First-principles data

Formula	Symmetry	System	Theory	Remark	Q_eff for Re vacancy-mediated diffusion, ∥ b, 300 °C (E_f + Em) [eV]
intermetallic Al₆Re	Cmcm	Re-rich by 0.2 at.%	PBEsol + dilute-defect thermodynamics	the same calculation in r2SCAN missed its lab check on diffusion in compounds; a lower path may exist; may not be converged with the cell's size	6.83